Simulation summary

Within B2GP-PLYP-D3(BJ)//ωB97X-D3(BJ), the gas-phase dissociative electron attachment e⁻ + BMe2(CH2tBu) → BMe(CH2tBu) + CH3⁻ (remark: not checked against measurements) is found to have a thermodynamic energy threshold E_thr at 0 K of 4.25 eV.
Within B2GP-PLYP-D3(BJ)//ωB97X-D3(BJ), dissociative electron capture by gaseous CoHF2 to give CoHF + F⁻ (remark: not checked against measurements; spin-contaminated) is found to have a thermodynamic energy threshold E_thr at 0 K of -0.03 eV.
the O-loss channel forming SiH3⁻ in DEA to gaseous SiH3O (parent molecule: siloxy radical) was studied in r2SCAN-D4//ωB97X-D3(BJ) (remark: not checked against measurements), where its thermodynamic energy threshold E_thr at 0 K equals 3.34 eV.
the gas-phase dissociative ionization e⁻ + WCl5(SMe) → WCl4(SMe)⁺ + Cl + 2 e⁻ was studied in B2GP-PLYP-D3(BJ)//ωB97X-D3(BJ) (remark: not checked against measurements), where its thermodynamic energy threshold E_thr at 0 K equals 10.11 eV.
the gas-phase ion-pair formation e⁻ + BH2Br → BH2⁺ + Br⁻ + e⁻ was studied in r2SCAN-D4//ωB97X-D3(BJ) (remark: not checked against measurements), where its thermodynamic energy threshold E_thr at 0 K equals 9.72 eV.
Within r2SCAN-D4//ωB97X-D3(BJ), the gas-phase ion-pair formation e⁻ + Hdmpd → CH3C(CH)CH3⁺ (rearranged) + CH3CCH2⁻ + e⁻ (parent molecule: 2,4-dimethyl-1,3-pentadiene) (remark: not checked against measurements) is found to have a thermodynamic energy threshold E_thr at 0 K of 11.01 eV.
Within PBE0-D3(BJ)//ωB97X-D3(BJ), the gas-phase dissociative ionization e⁻ + Ru(CO)4(NCMe) → Ru(CO)4⁺ + MeCN + 2 e⁻ (NCMe: acetonitrile) (remark: not checked against measurements) is found to have a thermodynamic energy threshold E_thr at 0 K of 8.36 eV.
Within PBE0-D3(BJ)//ωB97X-D3(BJ), dissociative electron capture by gaseous FeH(CO)2 to give Fe(CO)2 + H⁻ (remark: not checked against measurements; the double hybrid and the other functionals disagree; a ground state's spin is unsure) is found to have a thermodynamic energy threshold E_thr at 0 K of 1.81 eV.
Within CCSD(T)//ωB97X-D3(BJ), the I-loss channel forming VI2⁻ in DEA to gaseous VI3 (remark: not checked against measurements; some of this molecule's thresholds have a large triples correction) is found to have a thermodynamic energy threshold E_thr at 0 K of 0.16 eV.
Within B2GP-PLYP-D3(BJ)//ωB97X-D3(BJ), the electron-induced dipolar dissociation of gaseous Co(O)H into O⁻ and CoH⁺ (remark: not checked against measurements) is found to have a thermodynamic energy threshold E_thr at 0 K of 10.75 eV.
the O-loss channel forming NbOF⁻ in DEA to gaseous NbO2F was studied in PBE0-D3(BJ)//ωB97X-D3(BJ) (remark: not checked against measurements; a ground state's spin is unsure), where its thermodynamic energy threshold E_thr at 0 K equals 5.14 eV.
Within r2SCAN-D4//ωB97X-D3(BJ), the gas-phase dissociative electron attachment e⁻ + BMe(OMe)2 → B(OMe)2 + CH3⁻ (remark: not checked against measurements) is found to have a thermodynamic energy threshold E_thr at 0 K of 4.30 eV.